Simulation summary

| Crystal | Symmetry | System | Theory | Calculated Eg (direct) [eV] |
|---|---|---|---|---|
| PbTiF₆ | Fm3̄m | uniaxial strain ε = +1.5% along [001] | LAK | 4.465 |